compound	system	method	remark	ω_harm [cm-1]
low-cristobalite SiO2(101) (single-silanol coverage: 4.9 nm⁻²)	band of the bend of OH bonded to Si (mixed with the Si-O stretch of OH bonded to Si; the 2nd highest in wavenumber of 3 such; one mode per cell) at the reacting site after the step O-H* + SiPh(OMe)3 → O-SiPh(OMe)2* + MeOH, 1.6 nm² cell	r²SCAN+rVV10	such values missed their lab check in r2SCAN+rVV10; the product may have lower forms	925